## Ge2C3 (#160), free-standing 2D crystal, 2 ML
r2SCAN results
remark: doubtful
workfunction: 4.75 eV

## VTiO4 (#119), (100) slab, 3.8 Å thick
PBE results
density of states within about 0.2 eV of the Fermi energy: 0.560 states/eV per atom
spin polarization near EF: 76.79 %
highest spin moment of any atom: 0.516 μ_B

## ZrO2 (Pca21), (100) surface, 13.3 Å film
PBE results
E_vac − E_CBM: 3.55 eV
experiment: ZrO2 (phase not stated): electron affinity 2.07 eV

## ZnCl2 (#166), free-standing 2D crystal, thickness 1 layer
HSE06@PBE results
ionization potential (IP): 8.89 eV